[r²SCAN+rVV10] K4Li2CaSiAs4 in I-42m, No. 121: formation enthalpy = -0.74 eV/atom
[r²SCAN+rVV10] Cs2Ca6Au2PbSb3 in I4mm, No. 107: B_0 = 29 GPa